Calculated properties

Q: What does GGA-PBEsol give for La5CoAu2 (space group Pbam)?
A: The N(E) within ~0.4 eV of EF is 1.076 states/eV per atom.

Task: estimate the r²SCAN result for a (11-20) film of IrB (about 14 Å thick, with Rh for the outermost Ir).
Answer: E_vac − EF 5.04 eV

Q: What does optPBE-vdW give for ZnP2O4H4 (space group Pmma)?
A: The theoretical largest spacing between adjacent energy levels near the Fermi level is 4.188 eV and the theoretical electronic gap between occupied and empty levels is 4.188 eV.

Q: What does r2SCAN+SOC give for the (010) surface of In5P2Sb3 (space group Immm) (11.5 Å thick film)?
A: The E_vac − EF is 4.41 eV.

Q: What does GGA-PBEsol give for VFeMo6B8 (space group Cm)?
A: The heat of formation is -0.54 eV per atom.

Task: estimate the r2SCAN+rVV10 result for a neutral missing Cl atom (V_Cl) in Ba3InSe4Cl (space group I4/mcm) (simulation box of 36 atoms).
Answer: theoretical largest spacing between adjacent energy levels near the Fermi level 2.297 eV and theoretical electronic gap between occupied and empty levels 0.234 eV

Q: What does HSEsol give for an atomically thin sheet of MnTa2F12 (space group P-1) (1-layer-thick film)?
A: The net magnetic moment μ is 0.33 μ_B/atom.

Task: estimate the r²SCAN result for ScPb2BiO6 (space group P2_1/c) (remark: doubtful).
Answer: average electron effective mass 0.56 m_0

Q: What does GGA-PBEsol give for RhPt3In (space group Cmcm)?
A: The lowest q = 0 optical phonon frequency ν_opt (minus sign if imaginary) is 60.41 cm⁻¹.

Task: estimate the HSE06 result for Co at the P position (Co_P) in wurtzite-derived Zn2PN3 (1 of 6 replaced).
Answer: length of lattice vector a 9.362 angstrom, lattice constant b 5.459 angstrom, c 4.967 angstrom, average nearest-neighbor distance at the 4-coordinate dopant site 1.758 angstrom and relative change in volume per atom 0.936 %

Task: estimate the r2SCAN+D4+SOC result for the (110) surface of MgLaCuZn (space group F-43m) (7.3 Å thick film).
Answer: E_vac − EF 3.12 eV

Q: What does LDA give for a (100) film of NbNi8 (about 11 Å thick ({110} on the underlying cubic axes), with Co for the outermost Ni)?
A: The N(E) within ~0.2 eV of EF is 1.332 states/eV per atom, the spin polarization near the Fermi level is -49.79 % and the largest local magnetic moment (spin contribution) is 1.810 μ_B.

Q: What does r²SCAN give for Sb at the Si position (Sb_Si) in UOs2Si2 (space group Fmmm) (1 of 16 replaced)?
A: The substitution energy is 2.03 eV.

Task: estimate the HISS result for a (110) slab of La2Ti2O7 (thickness t ≈ 12 Å (ordered-cell indices)).
Answer: theoretical Eg^dir 6.184 eV

Q: What does HSE06 give for Zn at the Ga position (Zn_Ga) in LaPd4Ga (space group Cmmm) (1 of 6 replaced)?
A: The N(E) within ~0.4 eV of EF is 0.266 states/eV per atom.

Q: What does HSE06 give for Ag3Sn4 (space group C2/m)?
A: The theoretical E_gap is 0.00 eV.

Task: estimate the r²SCAN result for Co3Cu3Ni2 (space group P2/m) (remark: doubtful: it includes the strain energy of another functional's geometry).
Answer: alloy formation enthalpy from the P2/m parent compounds Co3Ni5 and Co3Cu5 27.66 meV per atom

In the lab, ZrTe2 (P-3m1) shows a = 3.95 Å (CdI2 type).
Q: What does r2SCAN+D3(BJ) give for 1T-ZrTe2 (space group P-3m1)?
A: The length of lattice vector a is 3.980 angstrom and the c is 6.727 angstrom.

Task: estimate the B3PW91 result for a Rb-on-K substitution in rhombohedral KBS$_{2}$ (space group R$\bar{3}$c) (1 out of 6).
Answer: theoretical largest spacing between adjacent energy levels near the Fermi level 4.240 eV and theoretical electronic gap between occupied and empty levels 4.240 eV

Task: estimate the MS-PBEl result for Ru2CoCu2Al5 (space group P4mm).
Answer: N(E) within ~0.4 eV of EF 0.392 states/eV per atom, spin polarization near the Fermi level 2.78 % and largest local magnetic moment (spin contribution) 0.591 μ_B

Q: What does HSE06 give for the (001) surface of FeSeS (space group P2_13) (5.5 Å thick film)?
A: The ionization potential (IP) is 5.96 eV.

Task: estimate the GGA-PBEsol result for the (0001) surface of PtNi2Cu3 (space group R-3m) (6.3 Å thick film).
Answer: γ_surf 1.68 J/m^2

Task: estimate the PET-MAD-S 1.6 (machine-learned potential) result for the (111) surface of RhIn2 (space group Fm-3m) (10.9 Å thick film).
Answer: γ_surf 0.84 J/m^2

Task: estimate the GGA-PBEsol result for the (010) surface of YbBr2 (space group Pnnm) (10.1 Å thick film) (remark: 4f levels left out).
Answer: ionization potential (IP) 7.36 eV